Calculated properties

r2SCAN run on fcc Rh symmetric tilt Σ5 (310)/[001] GB with Nb solute, substituting for Rh 1.8 Å from the boundary plane, one solute atom per 0.91 nm² (remark: this method missed its lab check) finished: segregation energy from a substitutional site in bulk Rh (negative if bound) = 0.07 eV